Computed values

AlInS2 [R3m, No. 160] by PBEsol → shear modulus (Hill average) 36.76 GPa, Young's modulus (Hill average) 92.23 GPa, elastic constant C11 117.8 GPa, elastic constant C12 38.86 GPa, elastic constant C13 31.34 GPa, elastic constant C33 124.9 GPa